Calculated properties

* Ti₂WV₃C₆ (space group #164): r²SCAN+SOC electronic DOS in a window of about ±0.4 eV centered on the Fermi energy 0.431 states/eV per atom
* Pb₃Sn₃S₂Te₄ (space group #6), uniaxial strain ε = +0.5% along [100]: HSE06 mean atomic volume 31.2 A^3/atom
* HfCe₂O₆ (space group #164), uniaxial strain ε = -2% along [0001]: SevenNet-0+D3(BJ) (machine-learned potential) mean atomic volume 12.4 A^3/atom
* Ni₂Ru₃Mo₅ (space group #8), 10 GPa: r²SCAN+rVV10 electronic DOS in a window of about ±0.2 eV centered on the Fermi energy 0.859 states/eV per atom
* K₂CsAsO₄ (space group #121): rSCAN (remark: doubtful) hole eff. mass (directional harmonic avg.) 3.841 mₑ
* Au₄Zr (space group #87), under biaxial strain of +2% in the (001) plane, other dimensions fixed: HSE06 electronic DOS in a window of about ±0.2 eV centered on the Fermi energy 0.254 states/eV per atom, strain-induced change in total energy 12.93 meV/atom, avg. in-plane stress (+ = tension) 5.510 GPa
* Mg3Al2P4 (space group C2/c), at 3 GPa: r2SCAN mean atomic volume 18.8 A^3/atom
* FeRbI₃ (space group #194), udud magnetic order: PBEsol total magnetic moment per atom 0.00 μB/atom
* InCdNaCl₆ (space group #149): PBEsol ρ 3.336 g cm⁻³, average nearest-neighbor distance ⟨dNN⟩ 2.573 Å, cell parameter a 6.581 Å, length of lattice vector c 6.142 Å, average Na-site bond length (6 nearest neighbors) 2.852 Å
* Rh₃Cr₂ (space group #139): LDA (remark: doubtful: it includes the strain energy of another functional's geometry) enthalpy of formation -0.06 eV atom⁻¹
* Cu₂BaP₂ (space group #139): PBEsol enthalpy of formation -0.57 eV atom⁻¹
* Ag₂CuRbSe₂ (space group #12): r²SCAN+D3(BJ)-ATM me* 0.43 mₑ
* AlYB₂O₆ (space group #148): MACE-MPA-0+D3(BJ) (machine-learned potential) mean atomic volume 9.8 A^3/atom
* Sn₂AgSb (space group #166), -1.5% biaxial strain parallel to (0001): r2SCAN εzz (z normal to the (0001) plane) 2.314 %
* ZnAl2B6 (space group P6/mmm), P6/mmm order with 42% unlike pairs: TM theoretical band gap Eg 0.00 eV
* Heusler Ru₂TiSi, uniaxial strain ε = +1% along [110]: TM mean atomic volume 13.3 A^3/atom